Calculated properties

Formula, Symmetry, Method, Remark, Formation energy [eV/atom]
Ti6SnSb2, P-62m, r²SCAN, -, -0.43
Sc3SnO, P4/mbm, optB86b-vdW, doubtful: it includes the strain energy of another functional's geometry, -1.65
ZrCuGa, Pnma, LDA, doubtful: it includes the strain energy of another functional's geometry, -0.51
Ga2Al2P3Sb, P3m1, LDA, doubtful: it includes the strain energy of another functional's geometry, -0.38